DFT results

At the DFT-PBEsol level, intermetallic Ti2MoMn3 in P4/mmm, tetragonal shows a second-order elastic constant C13 of 124.3 GPa, a second-order elastic constant C33 of 412.3 GPa, a second-order elastic constant C44 of 69.20 GPa, a maximum site-projected spin moment of 0.467 Bohr magnetons, a Poisson's ratio νH in the Hill approximation of 0.316 and a polycrystalline longitudinal elastic wave velocity vl of 6.711 km/s.
At the DFT (r2SCAN) level, a Sr_Mg center in B8 MgTe (1/24 substitution) shows a ΔE_sub of -1.34 eV.